Simulation summary

[r²SCAN+rVV10] a 6-atom Cu cluster on Co(0001), lowest form found, unreacted with the surface (remark: this method missed its lab check): binding energy per atom relative to isolated adatoms (positive = bound) = 0.37 eV, detachment energy of one atom to an isolated adatom = 0.56 eV, energy per atom above the bulk-metal reference = 0.39 eV, per-atom atomisation energy of the adsorbed cluster into gas-phase atoms, leaving the clean slab = 3.75 eV, binding energy relative to separate adsorbed clusters of 4 and 2 atoms (positive if bound) = 0.87 eV, binding energy relative to separate adsorbed clusters of 3 and 3 atoms (positive if bound) = 0.82 eV
[DFT-PBEsol] supported cluster of 6 tungsten atoms on bare β-Si3N4(0001), lowest-energy structure found, unreacted with the surface (remark: the same calculation in r2SCAN+rVV10 missed its lab check; rests on an intact structure that is metastable against reacting with the surface; the surface is metastable, as it has a lower form): binding energy per atom relative to isolated adatoms (positive = bound) = -0.04 eV, energy per atom above the bulk-metal reference = 1.76 eV, per-atom atomisation energy of the adsorbed cluster into gas-phase atoms, leaving the clean slab = 7.38 eV, binding energy relative to separate adsorbed clusters of 4 and 2 atoms (positive if bound) = -1.00 eV, binding energy relative to separate adsorbed clusters of 3 and 3 atoms (positive if bound) = -1.39 eV
[r²SCAN+rVV10] Ag_2/WC(0001)-W (clean surface, W-terminated), lowest-energy structure found, unreacted with the surface (remark: this method missed its lab check): binding energy per atom relative to isolated adatoms (positive = bound) = -0.06 eV, detachment energy of one atom to an isolated adatom = -0.13 eV, energy per atom above the bulk-metal reference = 0.13 eV, per-atom atomisation energy of the adsorbed cluster into gas-phase atoms, leaving the clean slab = 3.05 eV
[DFT-PBEsol] a 5-atom Ir cluster on TiN(111), with a full layer of O in the places of the next N, lowest form found, unreacted with the surface (remark: the same calculation in r2SCAN+rVV10 missed its lab check; rests on an intact structure that is metastable against reacting with the surface; an idealized termination): binding energy per atom relative to isolated adatoms (positive = bound) = 2.85 eV, detachment energy of one atom to an isolated adatom = 3.85 eV, energy per atom above the bulk-metal reference = 3.27 eV, per-atom atomisation energy of the adsorbed cluster into gas-phase atoms, leaving the clean slab = 5.10 eV, binding energy relative to separate adsorbed clusters of 3 and 2 atoms (positive if bound) = 4.83 eV
[DFT-PBEsol] Zn_3 cluster adsorbed on Ru(0001), lowest-energy structure found, unreacted with the surface (remark: the same calculation in r2SCAN+rVV10 missed its lab check): binding energy per atom relative to isolated adatoms (positive = bound) = 0.06 eV, detachment energy of one atom to an isolated adatom = 0.16 eV, energy per atom above the bulk-metal reference = -0.45 eV, per-atom atomisation energy of the adsorbed cluster into gas-phase atoms, leaving the clean slab = 2.03 eV
[DFT-PBEsol] 3-atom Ru nanocluster on the Si(100)-(2×1) surface whose dimer atoms are each terminated by one H, lowest energy found, reactions with the surface allowed (remark: the same calculation in r2SCAN+rVV10 missed its lab check; an atom lies within the surface; it reacts with the surface, and a lower structure may well be missing): binding energy per atom relative to isolated adatoms (positive = bound) = 0.98 eV, energy per atom above the bulk-metal reference = 1.13 eV, per-atom atomisation energy of the adsorbed cluster into gas-phase atoms, leaving the clean slab = 6.64 eV
[RPBE] a 4-atom Cu cluster on Mo(110), with half a layer of O in threefold hollows (2×1), lowest form found, unreacted with the surface (remark: the same calculation in r2SCAN+rVV10 missed its lab check; a larger cell may hold a lower, longer shape): binding energy per atom relative to isolated adatoms (positive = bound) = 0.17 eV, detachment energy of one atom to an isolated adatom = 0.01 eV, energy per atom above the bulk-metal reference = 0.72 eV, per-atom atomisation energy of the adsorbed cluster into gas-phase atoms, leaving the clean slab = 2.31 eV
[rev-vdW-DF2] cluster of 6 Rh atoms on pristine, unpassivated wurtzite ZnO(10-10), lowest-energy structure found, unreacted with the surface (remark: the same calculation in r2SCAN+rVV10 missed its lab check; rests on an intact structure that is metastable against reacting with the surface): binding energy per atom relative to isolated adatoms (positive = bound) = 1.68 eV, detachment energy of one atom to an isolated adatom = 2.14 eV, energy per atom above the bulk-metal reference = 1.88 eV, per-atom atomisation energy of the adsorbed cluster into gas-phase atoms, leaving the clean slab = 4.23 eV, binding energy relative to separate adsorbed clusters of 4 and 2 atoms (positive if bound) = 2.89 eV, binding energy relative to separate adsorbed clusters of 3 and 3 atoms (positive if bound) = 2.78 eV
[r²SCAN+rVV10] a 5-atom Ag cluster on Ag(111), lowest form found, unreacted with the surface (remark: this method missed its lab check): binding energy per atom relative to isolated adatoms (positive = bound) = 0.29 eV, detachment energy of one atom to an isolated adatom = 0.48 eV, energy per atom above the bulk-metal reference = 0.48 eV, per-atom atomisation energy of the adsorbed cluster into gas-phase atoms, leaving the clean slab = 2.69 eV, binding energy relative to separate adsorbed clusters of 3 and 2 atoms (positive if bound) = 0.84 eV
[DFT-PBEsol] adsorbed ruthenium cluster of 2 atoms on clean RuAl(110), lowest-energy structure found, unreacted with the surface (remark: the same calculation in r2SCAN+rVV10 missed its lab check): binding energy per atom relative to isolated adatoms (positive = bound) = 0.16 eV, detachment energy of one atom to an isolated adatom = 0.31 eV, energy per atom above the bulk-metal reference = 1.49 eV, per-atom atomisation energy of the adsorbed cluster into gas-phase atoms, leaving the clean slab = 6.28 eV
[DFT-PBEsol] Ta_2 on low-temperature (α) cristobalite SiO2(101), 4.9 F·nm⁻², lowest-energy structure found, unreacted with the surface (remark: the same calculation in r2SCAN+rVV10 missed its lab check; rests on an intact structure that is metastable against reacting with the surface): binding energy per atom relative to isolated adatoms (positive = bound) = 3.40 eV, detachment energy of one atom to an isolated adatom = 6.79 eV, energy per atom above the bulk-metal reference = 5.44 eV, per-atom atomisation energy of the adsorbed cluster into gas-phase atoms, leaving the clean slab = 3.49 eV
[DFT-PBEsol] a 3-atom W cluster on fluorinated α-Al2O3(0001), with 15.3 bridging F per nm², lowest form found, unreacted with the surface (remark: the same calculation in r2SCAN+rVV10 missed its lab check; the flat form isn't level): binding energy per atom relative to isolated adatoms (positive = bound) = 3.75 eV, detachment energy of one atom to an isolated adatom = 5.85 eV, energy per atom above the bulk-metal reference = 5.39 eV, per-atom atomisation energy of the adsorbed cluster into gas-phase atoms, leaving the clean slab = 3.76 eV
[DFT-PBEsol] a 3-atom W cluster on bare GaAs(110), lowest form found, including any reaction with the surface (remark: the same calculation in r2SCAN+rVV10 missed its lab check; it reacts with the surface, and a lower structure may well be missing): binding energy per atom relative to isolated adatoms (positive = bound) = 1.72 eV, energy per atom above the bulk-metal reference = 2.47 eV, per-atom atomisation energy of the adsorbed cluster into gas-phase atoms, leaving the clean slab = 6.67 eV
[DFT-PBEsol] supported Cu_5 cluster on bare α-MoO3(010), lowest-energy structure found, unreacted with the surface (remark: the same calculation in r2SCAN+rVV10 missed its lab check; an atom lies within the surface): binding energy per atom relative to isolated adatoms (positive = bound) = 0.01 eV, energy per atom above the bulk-metal reference = 1.06 eV, per-atom atomisation energy of the adsorbed cluster into gas-phase atoms, leaving the clean slab = 3.02 eV, binding energy relative to separate adsorbed clusters of 3 and 2 atoms (positive if bound) = -0.07 eV
[DFT-PBEsol] Cu_6/h-BN monolayer, lowest-energy structure found, unreacted with the surface (remark: the same calculation in r2SCAN+rVV10 missed its lab check): binding energy per atom relative to isolated adatoms (positive = bound) = 1.82 eV, detachment energy of one atom to an isolated adatom = 2.64 eV, energy per atom above the bulk-metal reference = 1.78 eV, per-atom atomisation energy of the adsorbed cluster into gas-phase atoms, leaving the clean slab = 2.29 eV, binding energy relative to separate adsorbed clusters of 4 and 2 atoms (positive if bound) = 2.20 eV, binding energy relative to separate adsorbed clusters of 3 and 3 atoms (positive if bound) = 3.29 eV
[DFT-PBEsol] monolayer MoS2 with an adsorbed Rh_2 cluster, lowest-energy structure found, unreacted with the surface (remark: the same calculation in r2SCAN+rVV10 missed its lab check): binding energy per atom relative to isolated adatoms (positive = bound) = 0.38 eV, detachment energy of one atom to an isolated adatom = 0.76 eV, energy per atom above the bulk-metal reference = 2.45 eV, per-atom atomisation energy of the adsorbed cluster into gas-phase atoms, leaving the clean slab = 4.23 eV
[DFT-PBEsol] a 2-atom Ti cluster on Ti(0001), lowest form found, unreacted with the surface (remark: the same calculation in r2SCAN+rVV10 missed its lab check; includes a change of the slab's own moment; the program warned about an electronic state; the slab's magnetism may be an artefact): binding energy per atom relative to isolated adatoms (positive = bound) = 0.14 eV, detachment energy of one atom to an isolated adatom = 0.28 eV, energy per atom above the bulk-metal reference = 0.60 eV, per-atom atomisation energy of the adsorbed cluster into gas-phase atoms, leaving the clean slab = 5.23 eV
[DFT-PBEsol] Co_5 cluster on the clean Ta-terminated θ-TaN(0001) surface, lowest-energy structure found, unreacted with the surface (remark: the same calculation in r2SCAN+rVV10 missed its lab check): binding energy per atom relative to isolated adatoms (positive = bound) = 0.03 eV, detachment energy of one atom to an isolated adatom = 0.14 eV, energy per atom above the bulk-metal reference = 0.12 eV, per-atom atomisation energy of the adsorbed cluster into gas-phase atoms, leaving the clean slab = 5.70 eV, binding energy relative to separate adsorbed clusters of 3 and 2 atoms (positive if bound) = 0.22 eV
[RPBE] a 3-atom Pt cluster on Ta(110), lowest form found, unreacted with the surface (remark: the same calculation in r2SCAN+rVV10 missed its lab check): binding energy per atom relative to isolated adatoms (positive = bound) = -0.10 eV, detachment energy of one atom to an isolated adatom = -0.11 eV, energy per atom above the bulk-metal reference = -1.59 eV, per-atom atomisation energy of the adsorbed cluster into gas-phase atoms, leaving the clean slab = 6.42 eV
[rev-vdW-DF2] adsorbed iridium cluster of 6 atoms on clean MgO(100), lowest-energy structure found, unreacted with the surface (remark: the same calculation in r2SCAN+rVV10 missed its lab check): binding energy per atom relative to isolated adatoms (positive = bound) = 2.88 eV, energy per atom above the bulk-metal reference = 2.65 eV, per-atom atomisation energy of the adsorbed cluster into gas-phase atoms, leaving the clean slab = 5.06 eV, binding energy relative to separate adsorbed clusters of 4 and 2 atoms (positive if bound) = 4.96 eV, binding energy relative to separate adsorbed clusters of 3 and 3 atoms (positive if bound) = 5.33 eV
[HSE06+D3(BJ)//r²SCAN+rVV10] monolayer WSe2 with an adsorbed Au_2 cluster, lowest-energy structure found, unreacted with the surface (remark: the same calculation in r2SCAN+rVV10 missed its lab check): binding energy per atom relative to isolated adatoms (positive = bound) = 0.88 eV, detachment energy of one atom to an isolated adatom = 1.77 eV, per-atom atomisation energy of the adsorbed cluster into gas-phase atoms, leaving the clean slab = 1.83 eV
[RPBE] a 6-atom Ta cluster on bare TiC(100), lowest form found, unreacted with the surface (remark: the same calculation in r2SCAN+rVV10 missed its lab check; a larger cell may hold a lower, longer shape): binding energy per atom relative to isolated adatoms (positive = bound) = 1.08 eV, energy per atom above the bulk-metal reference = 1.37 eV, per-atom atomisation energy of the adsorbed cluster into gas-phase atoms, leaving the clean slab = 6.10 eV, binding energy relative to separate adsorbed clusters of 4 and 2 atoms (positive if bound) = 2.04 eV
[RPBE] Au_3 cluster adsorbed on Al(111), lowest-energy structure found, unreacted with the surface (remark: the same calculation in r2SCAN+rVV10 missed its lab check): binding energy per atom relative to isolated adatoms (positive = bound) = 0.02 eV, detachment energy of one atom to an isolated adatom = 0.01 eV, energy per atom above the bulk-metal reference = -0.44 eV, per-atom atomisation energy of the adsorbed cluster into gas-phase atoms, leaving the clean slab = 2.90 eV
[rev-vdW-DF2] a 5-atom Ru cluster on bare GaN(10-10), lowest form found, unreacted with the surface (remark: the same calculation in r2SCAN+rVV10 missed its lab check; a larger cell may hold a lower, longer shape): binding energy per atom relative to isolated adatoms (positive = bound) = 1.79 eV, detachment energy of one atom to an isolated adatom = 2.52 eV, energy per atom above the bulk-metal reference = 2.06 eV, per-atom atomisation energy of the adsorbed cluster into gas-phase atoms, leaving the clean slab = 5.10 eV, binding energy relative to separate adsorbed clusters of 3 and 2 atoms (positive if bound) = 2.98 eV
[RPBE] supported cluster of 4 rhodium atoms on bare β-Mo2N(001), lowest-energy structure found, unreacted with the surface (remark: the same calculation in r2SCAN+rVV10 missed its lab check): binding energy per atom relative to isolated adatoms (positive = bound) = -0.09 eV, energy per atom above the bulk-metal reference = 0.48 eV, per-atom atomisation energy of the adsorbed cluster into gas-phase atoms, leaving the clean slab = 4.50 eV
[rev-vdW-DF2] clean m-HfO2(-111) surface with an adsorbed Mo_5 cluster, lowest-energy structure found, unreacted with the surface (remark: the same calculation in r2SCAN+rVV10 missed its lab check; rests on an intact structure that is metastable against reacting with the surface): binding energy per atom relative to isolated adatoms (positive = bound) = 2.96 eV, detachment energy of one atom to an isolated adatom = 3.51 eV
[r²SCAN+rVV10] a 2-atom Cu cluster on bare C54-TiSi2(001), lowest form found, including any reaction with the surface (remark: this method missed its lab check; may include a change of the surface itself; it reacts with the surface, and a lower structure may well be missing; the thin slab distorts; the surface is metastable, as it has a lower form): binding energy per atom relative to isolated adatoms (positive = bound) = -0.21 eV
[RPBE] adsorbed molybdenum cluster of 5 atoms on clean TaC(100), lowest-energy structure found, unreacted with the surface (remark: the same calculation in r2SCAN+rVV10 missed its lab check): binding energy per atom relative to isolated adatoms (positive = bound) = 1.58 eV, detachment energy of one atom to an isolated adatom = 1.44 eV, energy per atom above the bulk-metal reference = 1.27 eV, per-atom atomisation energy of the adsorbed cluster into gas-phase atoms, leaving the clean slab = 4.38 eV, binding energy relative to separate adsorbed clusters of 3 and 2 atoms (positive if bound) = 2.35 eV